First-principles data

We ran harmonic transition-state theory on optB88-vdW//rev-vdW-DF2 on Al(CH₃)₃* → Al(CH₃)₂* + CH₃* on Mo(321) precovered with 5.4 Al atoms/nm² (1.11 nm² surface supercell) (remark: the same calculation in rev-vdW-DF2 missed its lab check on clean surfaces' barriers; the barrier may be too low, as DFT didn't follow the whole path; may be too fast, as any rise to the separated fragments isn't counted) and found that its log10 of the reactive sticking coefficient at 300 °C is 0.0.
We ran harmonic transition-state theory on r2SCAN+rVV10//rev-vdW-DF2 on the reaction Ir(EtCp)(chd)* → Ir(cyclo[CH2CHCHCHCHCH])(EtCp)* + H* on Ir(111) precovered with 1.2 (EtCp) per nm² (1.61 nm² cell, chd: 1,3-cyclohexadiene) (remark: the same calculation in rev-vdW-DF2 missed its lab check on clean surfaces' barriers; any barrier to entering the layer is left out; may be too fast, as any rise to the separated fragments isn't counted) and found that its base-10 logarithm of the reaction probability per incident gas molecule at 300 °C, if not blocked by the layer is -0.1.
When the reaction Ti(CH3)2Cp2* → Ti(CH3)Cp2* + CH3* on Si-terminated C54-TiSi2(111) precovered with 8.8 Cl per nm² (1.82 nm² surface supercell) is calculated with harmonic transition-state theory on r2SCAN+rVV10//rev-vdW-DF2 (remark: the same calculation in rev-vdW-DF2 missed its lab check on clean surfaces' barriers; the barrier may be far too high, as the path may not begin at the reactant's lowest pose; the surface itself rearranges; counts from the reactant's rearranged layer; the top may be too high, as its layer is in a higher form than the reactant's; may include a further rebuilding of the surface; any barrier to entering the layer is left out; no saddle, and the path may rise further; may be too fast, as any rise to the separated fragments isn't counted), the base-10 logarithm of the reaction probability per incident gas molecule at 300 °C, if not blocked by the layer is -6.1.
When CH₃OH* → CH₃O* + H* on Cp-precovered Rh(111) (1.9 Cp/nm²) (1.57 nm² surface supercell) is calculated with harmonic transition-state theory on RPBE//rev-vdW-DF2 (remark: any barrier to entering the layer is left out), the base-10 logarithm of the reaction probability per incident gas molecule at 300 °C, if not blocked by the layer is -10.6.
When the reaction NiCp(NO)* → Ni(NO)* + (Cp)* on Al/Ni-terminated NiAl(110) precovered with 10.7 H per nm² (0.94 nm² surface supercell) is calculated with harmonic transition-state theory on RPBE//rev-vdW-DF2 (remark: the barrier may be too high, as the path starts above the reactants' lowest state; the saddle has no imaginary mode on a rigid slab; the layer rearranges into a higher form than its reference, and a lower one may exist; may be too fast, as any rise to the separated fragments isn't counted), the base-10 logarithm of the reaction probability per incident gas molecule at 300 °C, if not blocked by the layer is -33.1.
We ran harmonic transition-state theory on r2SCAN+rVV10//rev-vdW-DF2 on the elementary step *HCOOH → *HCOO + *H on Ru(0001) in the presence of 1.9 adsorbed MeCp per nm² (1.59 nm² surface supercell) (remark: the same calculation in rev-vdW-DF2 missed its lab check on clean surfaces' barriers; any barrier to entering the layer is left out) and found that its base-10 logarithm of the reaction probability per incident gas molecule at 300 °C, if not blocked by the layer is 0.0.
We ran harmonic transition-state theory on RPBE//rev-vdW-DF2 on the reaction Ti(N(CH3)2)2Cl2* → Ti(N(CH3)2)2Cl* + Cl* on Al-terminated Al3Ti(110) precovered with 8.6 C per nm² (1.4 nm² surface supercell) (remark: the layer has a lower arrangement that the search missed; the barrier may be too high, as the path starts above the reactants' lowest state; the surface itself rearranges; counts from the reactant's rearranged layer; may include a further rebuilding of the surface; the barrier may be too low, as DFT didn't follow the whole path) and found that its base-10 logarithm of the reaction probability per incident gas molecule at 300 °C, if not blocked by the layer is 0.0.
We ran harmonic transition-state theory on optB88-vdW//rev-vdW-DF2 on the reaction SiH3N(CH3)2* → SiH2N(CH3)2* + H* on Si-terminated TaSi2(10-12) precovered with 15.7 F per nm² (1.53 nm² cell) (remark: the same calculation in rev-vdW-DF2 missed its lab check on clean surfaces' barriers; the layer has a lower arrangement that the search missed; the barrier may be too high, as the path starts above the reactants' lowest state; the surface itself rearranges; counts from the reactant's rearranged layer; the top may be too high, as its layer is in a higher form than the reactant's; the search may have missed a lower arrangement of the layer; may include a further rebuilding of the surface; any barrier to entering the layer is left out; may be too fast, as any rise to the separated fragments isn't counted) and found that its base-10 logarithm of the reaction probability per incident gas molecule at 300 °C, if not blocked by the layer is -5.3.
We ran harmonic transition-state theory on r2SCAN+rVV10//rev-vdW-DF2 on the reaction Sc(MeCp)3* → Sc(MeCp)2* + (MeCp)* on Al/Sc-terminated Al3Sc(111) precovered with 2.5 CH3CH(CH2)CH3 per nm² (2.03 nm² surface supercell) (remark: the same calculation in rev-vdW-DF2 missed its lab check on clean surfaces' barriers; the barrier may be too high, as the path starts above the reactants' lowest state; any barrier to entering the layer is left out; only an estimate, as no saddle converged; may be too fast, as any rise to the separated fragments isn't counted) and found that its base-10 logarithm of the reaction probability per incident gas molecule at 300 °C, if not blocked by the layer is -5.3.
When the dissociation of adsorbed Pt(CH₃)₂(CO)₂ into adsorbed Pt(CH₂)(CH₃)(CO)₂ and adsorbed H on the Si-terminated (011) surface of PtSi (b < a < c setting) precovered with 17.7 Pt per nm² (1.58 nm² surface supercell) is calculated with harmonic transition-state theory on rev-vdW-DF2 (remark: this method missed its lab check on clean surfaces' barriers; the surface itself rearranges; only an estimate, as no saddle converged; may be too fast, as any rise to the separated fragments isn't counted), the log10 of the reactive sticking coefficient at 300 °C is 0.0.
When the SiCl₄* → SiCl₃* + Cl* elementary reaction on Si-terminated Mo₃Si ((110) facet) with an Cl precoverage of 4.4 per nm² (1.35 nm² surface supercell) is calculated with harmonic transition-state theory on RPBE//rev-vdW-DF2 (remark: any barrier to entering the layer is left out; DFT didn't follow the whole path), the base-10 logarithm of the reaction probability per incident gas molecule at 300 °C, if not blocked by the layer is -13.8.
When the reaction Ni(acac)2* → Ni(acac)* + acac* on Ni/Si-terminated NiSi(111) precovered with 2.6 N(CH3)2 per nm² (1.54 nm² cell, acac: acetylacetonate) is calculated with harmonic transition-state theory on RPBE//rev-vdW-DF2 (remark: the layer rearranges into a higher form than its reference, and a lower one may exist; a lower path may have been missed; any barrier to entering the layer is left out; may be too fast, as any rise to the separated fragments isn't counted; DFT didn't follow the whole path), the base-10 logarithm of the reaction probability per incident gas molecule at 300 °C, if not blocked by the layer is -27.3.
We ran harmonic transition-state theory on optB88-vdW//rev-vdW-DF2 on the reaction Co(CO)3(NO)* → Co(CO)3* + NO* on Al/Co-terminated CoAl(110) precovered with 14.3 Al per nm² (0.91 nm² cell) (remark: the same calculation in rev-vdW-DF2 missed its lab check on clean surfaces' barriers; the surface itself rearranges; only an estimate, as no saddle converged; may be too fast, as any rise to the separated fragments isn't counted) and found that its log10 of the reactive sticking coefficient at 300 °C is 0.0.
We ran harmonic transition-state theory on RPBE//rev-vdW-DF2 on the reaction Cu(dmap)2* → Cu(CH3N(CH3)CH2CH(CH2)O)(dmap)* + H* on Al-terminated θ-CuAl2(001) precovered with 21.9 Cu per nm² (1.83 nm² cell, dmap: 1-dimethylamino-2-propoxide) (remark: the layer has a lower arrangement that the search missed; the surface itself rearranges; the layer is metastable; may be too fast, as any rise to the separated fragments isn't counted) and found that its log10 of the reactive sticking coefficient at 300 °C is -6.9.
When the reaction Mo(C6H6)2* → Mo(cyclo[CCHCHCHCHCH])(C6H6)* + H* on Si-terminated tetragonal MoSi2(112) precovered with 19.4 Mo per nm² (1.65 nm² surface supercell) is calculated with harmonic transition-state theory on r2SCAN+rVV10//rev-vdW-DF2 (remark: the same calculation in rev-vdW-DF2 missed its lab check on clean surfaces' barriers; the barrier may be far too high, as the path may not begin at the reactant's lowest pose; the surface itself rearranges; may be too fast, as any rise to the separated fragments isn't counted), the log10 of the reactive sticking coefficient at 300 °C is 0.0.
When the reaction Al(C2H5)3* → Al(C2H5)2* + C2H5* on Al-terminated γ-TiAl(110) precovered with 3.7 N(CH3)2 per nm² (1.37 nm² cell) is calculated with harmonic transition-state theory on optB88-vdW//rev-vdW-DF2 (remark: the same calculation in rev-vdW-DF2 missed its lab check on clean surfaces' barriers; the barrier may be far too high, as the path may not begin at the reactant's lowest pose; the layer rearranges into a higher form than its reference, and a lower one may exist; getting through the layer probably has a higher barrier; may be too fast, as any rise to the separated fragments isn't counted), the base-10 logarithm of the reaction probability per incident gas molecule at 300 °C, if not blocked by the layer is -7.1.